[r²SCAN+rVV10 with HSE06 band edges] Sb₂AsS₂ (201̄) on rhombohedral BaTiO₃ (112̄0): valence band offset ΔEv (positive if lower in BaTiO₃) = 3.17 eV, conduction band offset ΔEc (positive if lower in BaTiO₃) = 0.110 eV
[r²SCAN+rVV10 with HSE06 band edges] RuSi (100) on LiCoO₂ (0001): valence band offset ΔEv (positive if lower in LiCoO₂) = 1.49 eV, conduction band offset ΔEc (positive if lower in LiCoO₂) = -2.07 eV
[r²SCAN+rVV10 with HSE06 band edges] R3m InSe(0001) on Cmce KO(111): valence band offset ΔEv (positive if lower in KO) = -0.358 eV, conduction band offset ΔEc (positive if lower in KO) = -3.47 eV
[r²SCAN+rVV10 with HSE06 band edges] F-43m InAs(100) on Fm-3m SrS(100): valence band offset ΔEv (positive if lower in SrS) = 1.81 eV, conduction band offset ΔEc (positive if lower in SrS) = -1.31 eV
[r²SCAN+rVV10 with HSE06 band edges] Na₂S (111) on NaLuS₂ (101̄4), coincidence cell 2: valence band offset ΔEv (positive if lower in NaLuS₂) = -0.193 eV, conduction band offset ΔEc (positive if lower in NaLuS₂) = 0.145 eV
[r²SCAN+rVV10 with HSE06 band edges] Ca₃VN₃ (010) on B (101̄1): valence band offset ΔEv (positive if lower in B) = -0.983 eV, conduction band offset ΔEc (positive if lower in B) = -1.13 eV
[r²SCAN+rVV10 with HSE06 band edges] AlF₃ (011̄2) on Si₂N₂O (110): valence band offset ΔEv (positive if lower in Si₂N₂O) = -3.91 eV, conduction band offset ΔEc (positive if lower in Si₂N₂O) = 0.187 eV
[r²SCAN+rVV10 with HSE06 band edges] MgSe (100) on PbZrO₃ (001): valence band offset ΔEv (positive if lower in PbZrO₃) = 1.42 eV, conduction band offset ΔEc (positive if lower in PbZrO₃) = 0.424 eV